{"compound": "BaNiS₂", "space_group": "Cmcm", "method": "r2SCAN+SOC", "valence-band spin splitting Δv [meV]": 0.00, "linear-in-k valence-band spin-splitting parameter [eV Å]": 0.00, "spin-orbit-induced spin splitting in the conduction band [meV]": 0.00, "spin-splitting coefficient α for conduction electrons [eV Å]": 0.00}